Calculated properties

As₂BaNi₂ (C2/m) / PBEsol / V/N: 19.3 Å3/atom
NbSe₈W₃ (P6̄m2) / r²SCAN+rVV10 / V/N: 21.0 Å3/atom